Within rVV10, ordered PtTe1.5S0.5 in P-3m1 is found to have a shear modulus (VRH average) of 26.20 GPa, an isotropic Young's modulus in the Voigt–Reuss–Hill (VRH) scheme of 66.85 GPa, an elastic stiffness c11 of 132.6 GPa, an elastic stiffness c12 of 46.16 GPa, an elastic stiffness c13 of 33.26 GPa and an elastic stiffness c33 of 41.22 GPa.

Within Stillinger-Weber (force field), Cd5S2Te3 in Imm2 is found to have a shear modulus (VRH average) of 25.63 GPa, an isotropic Young's modulus in the Voigt–Reuss–Hill (VRH) scheme of 65.40 GPa, a Voigt-Reuss-Hill Poisson ratio ν_VRH of 0.276, a longitudinal wave velocity of the polycrystalline aggregate of 3.853 km s⁻¹, a polycrystalline shear wave velocity of 2.144 km s⁻¹ and a Debye characteristic temperature from elastic data of 228.6 K.

Within MACE-MPA-0 (machine-learned potential), ZnSr4O5 in I4/mmm is found to have a shear modulus (VRH average) of 54.11 GPa, an isotropic Young's modulus in the Voigt–Reuss–Hill (VRH) scheme of 133.2 GPa, an elastic stiffness c11 of 143.9 GPa, an elastic stiffness c12 of 45.75 GPa, an elastic stiffness c13 of 49.56 GPa and an elastic stiffness c33 of 165.6 GPa.

Ge3SiO8 in P2/m was studied in PBEsol, where its shear modulus (VRH average) equals 148.1 GPa, its isotropic Young's modulus in the Voigt–Reuss–Hill (VRH) scheme equals 369.7 GPa, its Voigt-Reuss-Hill Poisson ratio ν_VRH equals 0.248, its longitudinal wave velocity of the polycrystalline aggregate equals 8.782 km s⁻¹ and its polycrystalline shear wave velocity equals 5.082 km s⁻¹.